First-principles data

According to r²SCAN+rVV10//rev-vdW-DF2, Si2 adsorbed on Ru(0001) (remark: the same calculation in rev-vdW-DF2 missed its lab check; an adsorbate's atoms are at most weakly bonded to each other) has a ΔEf [SiH4(g)/H2(g) reference] of -2.38 eV.
According to rev-vdW-DF2, adsorbed OH on the Ru/Si-terminated (110) surface of CsCl-type RuSi (remark: this method missed its lab check) has a ΔEf [H2O(g)/H2(g) reference] of -0.40 eV.
At the optB88-vdW//rev-vdW-DF2 level, dmap adsorbed on Ni/Si-terminated NiSi(010) (axes b < a < c) (dmap: 1-dimethylamino-2-propoxide) (remark: the same calculation in rev-vdW-DF2 missed its lab check) shows a formation energy (gas-phase reference states: CH4, H2O, NH3, H2) of 2.19 eV.
According to HSE, substitutional N at the O site in a-InGaZnO with In:Ga:Zn = 2:2:1 (for EF at the conduction band minimum and ½N2 and ½O2 reservoirs, at the oxygen site formerly bound to gallium at 1.82 and 1.86 Å and zinc at 1.95 Å) (remark: a learned potential made the glass; not checked against measurements, and a related check on crystals missed; one site in one model) has a defect formation energy, q = +1 of 5.41 eV and a defect formation energy, q = -1 of 4.35 eV.
According to optB88-vdW//rev-vdW-DF2, atomic O adsorbed on Sc/Si-terminated ScSi(010) (axes c < a < b) (remark: the same calculation in rev-vdW-DF2 missed its lab check; the program warned about an electronic state) has a ΔEf [H2O(g)/H2(g) reference] of -1.75 eV.
At the rev-vdW-DF2 level, CH2CH(CH)O adsorbed on Ir(111) (remark: this method missed its lab check) shows a formation energy referenced to gas-phase CH4, H2O and H2 of 3.43 eV.
At the GGA-PBEsol level, the self-adatom on the (110) surface of face-centered cubic rhodium (larger simulation cell, 160 sites, ideal bulk termination) (remark: not checked against measurements) shows an E_form vs. bulk of 0.68 eV.
At the HSE level, interstitial O in amorphous InGaZnO4 (cooled at 3 K/ps) (at a site where it rests at charge 0 as a peroxide ion, with O bonded to Ga at 1.89 Å, Zn at 2.01 Å, Ga at 2.27 Å, and O bonded to Ga at 1.96 Å, Zn at 2.26 Å, Fermi level at the conduction band minimum, against ½O2) (remark: a learned potential made the glass; not checked against measurements, and a related check on crystals missed; one site in one model) shows a defect formation energy, q = 0 of 1.23 eV and a defect formation energy, q = -2 of -0.73 eV.
According to r²SCAN+rVV10//rev-vdW-DF2, the CHCCHCH(C)O adsorbate on Mo(111) (remark: the same calculation in rev-vdW-DF2 missed its lab check; some starts fell apart, so it may be short-lived) has a formation energy referenced to gas-phase CH4, H2O and H2 of 4.64 eV.
According to HSE06 (relaxed in HSE06), interstitial H in amorphous In-Ga oxide (In:Ga = 1:2) (mean over sites, Fermi level at the conduction band minimum, against ½H2) (remark: a learned potential made the glass; not checked against measurements) has a defect formation energy, q = +1 of -0.48 eV and a formation energy E_f of the -1 charge state (-1 state restricted to the hydride) of 0.95 eV.
According to rev-vdW-DF2, cyclo-C(CHCH2)CHCHCHCH adsorbed on Ni(111) (remark: this method missed its lab check) has a ΔEf [CH4(g)/H2(g) reference] of 5.80 eV.
At the RPBE//rev-vdW-DF2 level, Mo(NH3)Cl2 adsorbed on Mo/N-terminated β-Mo2N(001) (remark: the same calculation in rev-vdW-DF2 missed its lab check) shows a formation energy referenced to solid Mo and gas-phase HCl, NH3 and H2 of -2.56 eV.